First-principles data

Calculations on Ba2LiO6Ru (space group Fm-3m) with DFT-PBEsol (remark: doubtful) yield a volume of 12.7 Å³ per atom.

With EAM (force field), we obtain for Cu4Ni (space group I4/m) a bulk modulus of 134 GPa.

With DFT-HSE06, we obtain for MgNSc2 (11-20) (space group P63/mmc) (8.0 Å thick film) a work function of 3.30 eV.

With DFT-HSE06, we obtain for CF2Y2 (11-20) (space group P-3m1) (7.3 Å thick film) a theoretical smallest direct gap of 1.890 eV.